Computed values

1. electron-induced loss of a singly charged hydrogen cation from gas-phase Zr(O)H leaving neutral ZrO and 2 free electrons: B2GP-PLYP-D3(BJ)//ωB97X-D3(BJ) (remark: not checked against measurements; a ground state's spin is unsure) thermodynamic energy threshold E_thr at 0 K 16.28 eV
2. CH3⁻ formation from CH3CO by gas-phase DEA with loss of neutral CO, parent molecule: acetyl radical: r2SCAN-D4//ωB97X-D3(BJ) (remark: not checked against measurements) thermodynamic energy threshold E_thr at 0 K 0.79 eV
3. gas-phase ion-pair formation e⁻ + GaMe(nPr) → Ga(nPr)⁺ + CH3⁻ + e⁻: ωB97M-V//ωB97X-D3(BJ) (remark: not checked against measurements) thermodynamic energy threshold E_thr at 0 K 8.65 eV
4. the gas-phase dissociative ionization e⁻ + AlH(SH) → AlH + SH⁺ + 2 e⁻: ωB97M-V//ωB97X-D3(BJ) (remark: not checked against measurements) thermodynamic energy threshold E_thr at 0 K 12.87 eV
5. gas-phase dissociative electron attachment e⁻ + Si(vinyl)3 → Si(vinyl)2 + C2H3⁻: ωB97M-V//ωB97X-D3(BJ) (remark: not checked against measurements) thermodynamic energy threshold E_thr at 0 K 2.15 eV
6. gas-phase dissociative electron attachment e⁻ + RhCp(N2) → Rh(N2) + Cp⁻: ωB97M-V//ωB97X-D3(BJ) (remark: not checked against measurements; a ground state's spin is unsure) thermodynamic energy threshold E_thr at 0 K 1.19 eV
7. gas-phase dissociative electron attachment e⁻ + AlMe3(py) → AlMe3⁻ + pyridine, py: pyridine: B2GP-PLYP-D3(BJ)//ωB97X-D3(BJ) (remark: not checked against measurements) thermodynamic energy threshold E_thr at 0 K 1.24 eV
8. RuF2Cl⁺ + F + 2e⁻ channel in electron ionization of gaseous RuF3Cl: CCSD(T)//ωB97X-D3(BJ) (remark: not checked against measurements; some of this molecule's thresholds have a large triples correction; a ground state's spin is unsure) thermodynamic energy threshold E_thr at 0 K 13.44 eV
9. the gas-phase dissociative ionization e⁻ + FeI2(CO) → FeI(CO) + I⁺ + 2 e⁻: CCSD(T)//ωB97X-D3(BJ) (remark: not checked against measurements; includes a large, rough spin-orbit shift) thermodynamic energy threshold E_thr at 0 K 12.48 eV
10. gas-phase dissociative ionization e⁻ + NHtBu → NtBu⁺ (rearranged) + H + 2 e⁻, parent molecule: tert-butylaminyl radical: ωB97M-V//ωB97X-D3(BJ) (remark: not checked against measurements) thermodynamic energy threshold E_thr at 0 K 9.64 eV
11. gas-phase ion-pair formation e⁻ + TeHMe → TeH⁻ + CH3⁺ + e⁻: B2GP-PLYP-D3(BJ)//ωB97X-D3(BJ) (remark: not checked against measurements) thermodynamic energy threshold E_thr at 0 K 9.97 eV
12. gas-phase dissociative ionization e⁻ + Al(CH2SiMe3)Cl2 → AlCl2⁺ + CH2SiMe3 + 2 e⁻: ωB97M-V//ωB97X-D3(BJ) (remark: not checked against measurements) thermodynamic energy threshold E_thr at 0 K 11.49 eV
13. gas-phase dissociative electron attachment e⁻ + RhCp(C2H4)2 → Rh(C2H4)2 + Cp⁻: ωB97M-V//ωB97X-D3(BJ) (remark: not checked against measurements) thermodynamic energy threshold E_thr at 0 K 1.55 eV
14. gas-phase dissociative electron attachment e⁻ + Si(vinyl)4 → Si(vinyl)3 + C2H3⁻: B2GP-PLYP-D3(BJ)//ωB97X-D3(BJ) (remark: not checked against measurements) thermodynamic energy threshold E_thr at 0 K 3.51 eV
15. electron ionization of gaseous GeF3(OH) with neutral loss of GeF3 to leave OH⁺ and 2 free electrons: B2GP-PLYP-D3(BJ)//ωB97X-D3(BJ) (remark: not checked against measurements) thermodynamic energy threshold E_thr at 0 K 17.35 eV
16. process VI(g) + e⁻ → V⁺(g) + I(g) + 2e⁻: PBE0-D3(BJ)//ωB97X-D3(BJ) (remark: not checked against measurements; includes a large, rough spin-orbit shift) thermodynamic energy threshold E_thr at 0 K 9.79 eV
17. dissociative electron attachment to gas-phase Bi(OH)3 producing Bi(OH)2⁻ and OH: B2GP-PLYP-D3(BJ)//ωB97X-D3(BJ) (remark: not checked against measurements) thermodynamic energy threshold E_thr at 0 K 2.07 eV
18. gas-phase dissociative ionization e⁻ + RuCpCl → RuCp + Cl⁺ + 2 e⁻: PBE0-D3(BJ)//ωB97X-D3(BJ) (remark: not checked against measurements) thermodynamic energy threshold E_thr at 0 K 17.86 eV
19. electron-induced loss of a singly charged bromine cation from gas-phase SnOBr2 leaving neutral SnOBr and 2 free electrons: PBE0-D3(BJ)//ωB97X-D3(BJ) (remark: not checked against measurements) thermodynamic energy threshold E_thr at 0 K 14.05 eV
20. SnBr⁺ + Cl + 2e⁻ channel in electron ionization of gaseous SnClBr: CCSD(T)//ωB97X-D3(BJ) (remark: not checked against measurements) thermodynamic energy threshold E_thr at 0 K 10.95 eV
21. electron-attachment-induced fragmentation of vapor-phase InH3(CO) into InH2(CO)⁻ and neutral H: ωB97M-V//ωB97X-D3(BJ) (remark: not checked against measurements) thermodynamic energy threshold E_thr at 0 K 1.72 eV
22. Cl⁻ production by DEA to gas-phase NHCl2 with NHCl as the neutral fragment: CCSD(T)//ωB97X-D3(BJ) (remark: not checked against measurements) thermodynamic energy threshold E_thr at 0 K -1.56 eV
23. the gas-phase dissociative electron attachment e⁻ + GaMe(OiPr) → GaMe + OiPr⁻: ωB97M-V//ωB97X-D3(BJ) (remark: not checked against measurements) thermodynamic energy threshold E_thr at 0 K 0.54 eV
24. gas-phase dissociative ionization e⁻ + SiF3(SMe) → SiF2(SMe) + F⁺ + 2 e⁻: CCSD(T)//ωB97X-D3(BJ) (remark: not checked against measurements) thermodynamic energy threshold E_thr at 0 K 24.25 eV